First-principles data

| Crystal | System | Functional | Remark | Dopant site energy relative to the mid-film position (negative = more stable) [eV per Al] |
|---|---|---|---|---|
| freestanding HfO2 membrane with (-111) faces and 6 cation layers, derived from the monoclinic P21/c polymorph | bare, doped with 1 Al for Hf and 1 F for O per 44 Å² cell, dopants in the outermost cation layer | PBEsol on r2SCAN+rVV10 geometries | the same calculation in r2SCAN+rVV10 missed its lab check | -1.008 |